Computed values

PET-MAD-S 1.6 (machine-learned potential) predicts that SnPbGe2P2As2 (space group Cm, #8) has a V/N of 22.0 Å^3/atom.
r2SCAN meta-GGA gives PdPt3O3Te (space group Pm, #6) a V/N of 15.8 Å^3/atom.
AM05 gives Be12Pt (space group I4/mmm) (+0.75% uniaxial strain along [001]) a V/N of 8.4 Å^3/atom.
Stillinger-Weber (force field) gives Cd5S2SeTe2 (space group R3m, #160) (-2.25% [0001] uniaxial strain) a V/N of 28.5 Å^3/atom.